Computed values

Calculations on D03-ordered AlFe<sub>3</sub> (+2% biaxial strain in the (111) plane) with HSE06 yield a net spin moment of 2.0 μB/atom. Experimentally, unstrained AlFe3 (Fm-3m) has a saturation moment per atom of 1.3 μB.

Calculations on tetragonal CuIrBa<sub>2</sub>O<sub>6</sub> (I4/m) (+2% biaxial strain in the (100) plane) with HSE06 (remark: doubtful) yield a net spin moment of 0.2 μB/atom.

Calculations on NbCo3 (I4/mmm) with PBEsol (remark: doubtful) yield a net spin moment of 0.5 μB/atom. Experiment gives NbCo3 (C15, Fd-3m) a saturation moment per atom of 0.128 μB.

Calculations on rhombohedral Ni<sub>3</sub>RuBaO<sub>8</sub> (R-3m) with SOGGA11 yield a net spin moment of 0.3 μB/atom.